intermetallic Zn₂Al (C2/c), fixed Ag₂Al cell | DFT (LDA) | density of states within about 0.2 eV of the Fermi energy 0.355 states/eV per atom
molybdenum cobalt boride (MoCo₃B₂) (P6/mmm), fixed NbCo₃B₂ cell | TASK (remark: doubtful) | density of states within about 0.2 eV of the Fermi energy 0.668 states/eV per atom
rutile-type tantalum dioxide, (110) biaxial strain, ε = -1.2% | optB88-vdW | density of states within about 0.2 eV of the Fermi energy 0.365 states/eV per atom
intermetallic YRu (Pm3̄m), -2.25% strain along the [111] axis, no transverse cell relaxation | MN12-SX | density of states within about 0.2 eV of the Fermi energy 0.443 states/eV per atom | average Fermi velocity 10.08 10⁵ m/s
tantalum indium carbide (Ta₂In₂C) (R3̄m) | HSEsol | density of states within about 0.2 eV of the Fermi energy 0.291 states/eV per atom
Lu₄AsSb₂Bi (P2/m) | DFT-PBEsol | density of states within about 0.2 eV of the Fermi energy 0.147 states/eV per atom
LiAgHgTaTe₄ (P222) | DFT (LDA) | density of states within about 0.2 eV of the Fermi energy 0.224 states/eV per atom
silver gold indium antimonide (Ag₂Au₆InSb) (C2) | OFR2 | density of states within about 0.2 eV of the Fermi energy 0.265 states/eV per atom
BiSb₂Te₄ (R3̄m) | r2SCAN+rVV10 (remark: doubtful) | density of states within about 0.2 eV of the Fermi energy 0.509 states/eV per atom
TiHfN2 (R-3m) | DFT-HSE06 | density of states within about 0.2 eV of the Fermi energy 0.308 states/eV per atom | average Fermi velocity 7.926 10⁵ m/s
ruthenium germanide (Ru₂Ge) (P6₃/mmc) | DFT-r2SCAN | density of states within about 0.2 eV of the Fermi energy 0.921 states/eV per atom | DOS spin polarization near EF -49.37 % | maximum atom-resolved spin moment 1.169 μ_B
cesium sodium zinc fluoride (Cs₂NaZnF₆) (Fm3̄m), (111) biaxial strain, ε = -1% | DFT-r2SCAN (remark: doubtful: the average over energy may be far from the value at the Fermi level itself, and can even change the other way) | density of states within about 0.2 eV of the Fermi energy 0.903 states/eV per atom
manganese iron silicide (MnFe₃Si₄) (R3) | TM | density of states within about 0.2 eV of the Fermi energy 0.533 states/eV per atom | DOS spin polarization near EF -55.77 % | maximum atom-resolved spin moment 0.757 μ_B
intermetallic MgZnSn (P6₃/mmc), fixed MgZnGe cell | DFT-HSE06 | density of states within about 0.2 eV of the Fermi energy 0.144 states/eV per atom
intermetallic MnFe₂CoNi (Fmm2) | vdW-DF2 | density of states within about 0.2 eV of the Fermi energy 1.254 states/eV per atom | DOS spin polarization near EF -1.94 % | maximum atom-resolved spin moment 2.098 μ_B
intermetallic TaMo₂W₃Al₂ (C2), -1.5% (001) biaxial strain, out-of-plane dimension fixed | DFT-PBEsol | density of states within about 0.2 eV of the Fermi energy 0.285 states/eV per atom | strain energy Es 14.12 meV atom⁻¹ | mean in-plane stress σ∥ (positive = tensile) -9.947 GPa
zirconium nickel silicide (Zr₂NiSi₂) (Immm), fixed Zr₂PdSi₂ cell | MS1 | density of states within about 0.2 eV of the Fermi energy 0.749 states/eV per atom
intermetallic Ir₂AgZn₅ (I4/mmm), -1% [100] uniaxial strain | DFT-PBEsol | density of states within about 0.2 eV of the Fermi energy 0.361 states/eV per atom | strain energy Es 0.901 meV atom⁻¹ | applied uniaxial stress (σ > 0 for tension) -2.114 GPa
intermetallic PuPt₂ (Fd3̄m) | DFT (LDA) | density of states within about 0.2 eV of the Fermi energy 2.614 states/eV per atom | DOS spin polarization near EF 87.52 % | arithmetic mean of the Voigt and Reuss shear moduli 91.65 GPa | Young's modulus (Voigt–Reuss–Hill average) 239.0 GPa | elastic stiffness coefficient c11 304.5 GPa | elastic stiffness coefficient c12 152.3 GPa
intermetallic RuNi₂Al₃ (P4/mmm) | DFT-HSE06 | density of states within about 0.2 eV of the Fermi energy 0.219 states/eV per atom
intermetallic Rh₇Li (Fm3̄m) | DFT-r2SCAN | density of states within about 0.2 eV of the Fermi energy 1.089 states/eV per atom | arithmetic mean of the Voigt and Reuss shear moduli 132.2 GPa | Young's modulus (Voigt–Reuss–Hill average) 335.4 GPa | elastic stiffness coefficient c11 358.6 GPa | elastic stiffness coefficient c12 182.9 GPa | elastic stiffness coefficient c44 174.0 GPa
potassium thulium oxide (KTmO₂) (R3̄m) | DFT-HSE06 | density of states within about 0.2 eV of the Fermi energy 0.773 states/eV per atom | DOS spin polarization near EF -100 % | maximum atom-resolved spin moment 1.947 μ_B
intermetallic MgTaCo₂ (Fm3̄m), fixed MgTaIr₂ cell | DFT-PBEsol | density of states within about 0.2 eV of the Fermi energy 0.500 states/eV per atom | average Fermi velocity 3.521 10⁵ m/s | DOS spin polarization near EF 75.46 % | maximum atom-resolved spin moment 0.682 μ_B
intermetallic Re₇Fe (Fm3̄m), fixed Mn₇Fe cell | WC | density of states within about 0.2 eV of the Fermi energy 0.617 states/eV per atom | maximum atom-resolved spin moment 0.000 μ_B
Ni3Sn-type Ni₃In, spin-paired calculation | OFR2 | density of states within about 0.2 eV of the Fermi energy 1.389 states/eV per atom | ΔE relative to the ferromagnetic (FM) start 6.29 meV per Ni atom
Sr2Pd4ZnGe3 (P-4m2), on the lattice of Sr2Pd4ZnSi3 | DFT-HSE06 | density of states within about 0.2 eV of the Fermi energy 0.399 states/eV per atom
intermetallic PtAu₂AgIn₂ (R3m) | BLYP | density of states within about 0.2 eV of the Fermi energy 0.379 states/eV per atom
niobium telluride (Nb₃Te₂) (I4/mmm), +1.5% [110] uniaxial strain | DFT (LDA) | density of states within about 0.2 eV of the Fermi energy 0.514 states/eV per atom
intermetallic MnAg₃ (I4/mmm), fixed MnPd₃ cell | DFT-r2SCAN | density of states within about 0.2 eV of the Fermi energy 0.380 states/eV per atom | DOS spin polarization near EF -31.56 % | maximum atom-resolved spin moment 4.296 μ_B
zirconium aluminum carbide (Zr₅Al₂C₃) (R3̄m) | DFT-HSE06 | density of states within about 0.2 eV of the Fermi energy 0.223 states/eV per atom
TaNiSi3 (Cmmm) | DFT-HSE06 | density of states within about 0.2 eV of the Fermi energy 0.393 states/eV per atom
gallium(III) arsenide (P6₃/mmc), fixed AlAs cell | MS2 | density of states within about 0.2 eV of the Fermi energy 0.371 states/eV per atom | average Fermi velocity 8.489 10⁵ m/s